Simulation summary

compound & space group & system & theory & result \\
\hline
CuPdP₂ & P-3m1, #164 & - & HSE & mean density of states in a window of roughly ±0.4 eV centred on EF 0.304 states/eV per atom \\
Rh₄Zr₄Zn₃Mg & I4mm, #107 & uniaxial strain ε = -1.6% along [001] & MS0 & mean density of states in a window of roughly ±0.4 eV centred on EF 0.628 states/eV per atom \\
TiMo2Ga9 & Fmmm & - & GGA-PBEsol & mean density of states in a window of roughly ±0.4 eV centred on EF 0.415 states/eV per atom \\
MoWFe8 & Cmmm & - & DFT-LDA & mean density of states in a window of roughly ±0.4 eV centred on EF 0.923 states/eV per atom; spin polarisation in the vicinity of the Fermi level 11.40 %; largest atomic spin magnetic moment 2.407 μB \\
Si5C & P-6m2 & - & r²SCAN+SOC & mean density of states in a window of roughly ±0.4 eV centred on EF 0.107 states/eV per atom \\
Ga₂Zn₂Y & Fmmm, #69 & - & r²SCAN & mean density of states in a window of roughly ±0.4 eV centred on EF 0.238 states/eV per atom \\
MgCoSb & F-43m & - & HISS & mean density of states in a window of roughly ±0.4 eV centred on EF 0.533 states/eV per atom \\
NiAgO₂ & C2/m, #12 & - & r²SCAN & mean density of states in a window of roughly ±0.4 eV centred on EF 0.655 states/eV per atom; highest Gamma-point phonon wavenumber of the calculated cell 551.4 cm-1 \\
Cu₂Ag₂Ti₃Zr & I4mm, #107 & - & GGA-PBEsol & mean density of states in a window of roughly ±0.4 eV centred on EF 0.614 states/eV per atom; shear modulus (VRH average) 56.15 GPa; E_VRH 147.8 GPa; highest Gamma-point phonon wavenumber of the calculated cell 284.8 cm-1; mixing enthalpy with respect to P4mm Ti₂AgCu and P4mm Zr₂AgCu 18.20 meV per atom; Hill-averaged Poisson ratio 0.316 \\
In₃ZrHf₂Mg₆ & C2/m, #12 & - & r²SCAN+rVV10 & mean density of states in a window of roughly ±0.4 eV centred on EF 0.411 states/eV per atom \\
Ir10CoNi & I4/mmm & - & HSE & mean density of states in a window of roughly ±0.4 eV centred on EF 0.664 states/eV per atom; spin polarisation in the vicinity of the Fermi level 2.12 %; largest atomic spin magnetic moment 2.386 μB \\
B₇NSb₆ & I-4m2, #119 & - & DFT-LDA & mean density of states in a window of roughly ±0.4 eV centred on EF 0.076 states/eV per atom \\
Zr2SnPtTe8 & P3m1 & - & TM & mean density of states in a window of roughly ±0.4 eV centred on EF 0.340 states/eV per atom \\
TiNbTa4C6 & C2/m & - & r²SCAN & mean density of states in a window of roughly ±0.4 eV centred on EF 0.301 states/eV per atom; highest Gamma-point phonon wavenumber of the calculated cell 697.3 cm-1; mixing enthalpy with respect to Immm TiTa₂C₃ and Immm NbTa₂C₃ -3.244 meV per atom \\
Ga & P-1, #2 & - & AM05 & mean density of states in a window of roughly ±0.4 eV centred on EF 0.366 states/eV per atom \\
Ag₈ScZr & P4/m, #83 & - & r²SCAN & mean density of states in a window of roughly ±0.4 eV centred on EF 0.271 states/eV per atom; highest Gamma-point phonon wavenumber of the calculated cell 212.9 cm-1; mixing enthalpy with respect to I4/m ZrAg₄ and I4/m ScAg₄ -9.116 meV per atom \\
Cr₂TaS₆ & C2/m, #12 & - & HSE & mean density of states in a window of roughly ±0.4 eV centred on EF 0.262 states/eV per atom; spin polarisation in the vicinity of the Fermi level 54.18 %; largest atomic spin magnetic moment 2.881 μB \\
CuCd₂BaO₄ & Amm2, #38 & - & GGA-PBEsol & mean density of states in a window of roughly ±0.4 eV centred on EF 0.265 states/eV per atom; highest Gamma-point phonon wavenumber of the calculated cell 590.9 cm-1 \\
Pt₂B & Pnnm, #58 & - & r²SCAN+SOC & mean density of states in a window of roughly ±0.4 eV centred on EF 0.315 states/eV per atom \\
Sc₆AsP₂S₃ & C2/m, #12 & - & r²SCAN & mean density of states in a window of roughly ±0.4 eV centred on EF 0.383 states/eV per atom; highest Gamma-point phonon wavenumber of the calculated cell 348.5 cm-1; mixing enthalpy with respect to R-3m Sc₂AsS and R-3m Sc₂PS 1.483 meV per atom \\
Mg2RhAl3 & R-3m & - & r²SCAN+SOC & mean density of states in a window of roughly ±0.4 eV centred on EF 0.321 states/eV per atom \\
NiSc₃ & Immm, #71 & - & HSE & mean density of states in a window of roughly ±0.4 eV centred on EF 0.752 states/eV per atom \\
HfMoGe & Pnma & +4.5% biaxial strain in the (100) plane, other dimensions held & r²SCAN & mean density of states in a window of roughly ±0.4 eV centred on EF 0.466 states/eV per atom; E_strained − E_unstrained 81.75 meV per atom; mean in-plane stress σ∥ (positive = tensile) 15.33 GPa \\
Ta₂Zr₂SiGe & Cmcm, #63 & - & HSE12s & mean density of states in a window of roughly ±0.4 eV centred on EF 0.400 states/eV per atom; highest Gamma-point phonon wavenumber of the calculated cell 354.6 cm-1 \\
CNb₂ & P-3m1, #164 & - & optB86b-vdW & mean density of states in a window of roughly ±0.4 eV centred on EF 0.523 states/eV per atom \\
In₃Au₆Nb₂Ta & Cmmm, #65 & - & r²SCAN+D3(BJ)+SOC & mean density of states in a window of roughly ±0.4 eV centred on EF 0.413 states/eV per atom \\
Pt₄S₂Se₅Te & P3m1, #156 & - & TM & mean density of states in a window of roughly ±0.4 eV centred on EF 0.268 states/eV per atom \\
AlCuZr & Imma, #74 & - & GGA-PBEsol & mean density of states in a window of roughly ±0.4 eV centred on EF 0.871 states/eV per atom; spin polarisation in the vicinity of the Fermi level -1.29 %; largest atomic spin magnetic moment 0.388 μB \\
GaGd₃C & Pm-3m, #221 & - & HSE & mean density of states in a window of roughly ±0.4 eV centred on EF 0.367 states/eV per atom; spin polarisation in the vicinity of the Fermi level -21.91 %; largest atomic spin magnetic moment 7.022 μB \\
CoW₂Mo & Ama2, #40 & - & r²SCAN & mean density of states in a window of roughly ±0.4 eV centred on EF 0.772 states/eV per atom; spin polarisation in the vicinity of the Fermi level -20.55 %; highest Gamma-point phonon wavenumber of the calculated cell 289.8 cm-1; largest atomic spin magnetic moment 1.680 μB; mixing enthalpy with respect to Pm-3n Mo₃Co and Pm-3n W₃Co -2.813 meV per atom \\
super-Cmcm InSb & - & - & r²SCAN & mean density of states in a window of roughly ±0.4 eV centred on EF 0.376 states/eV per atom \\
Ba₉Te₂Se & C2/m, #12 & - & AM05 & mean density of states in a window of roughly ±0.4 eV centred on EF 1.360 states/eV per atom \\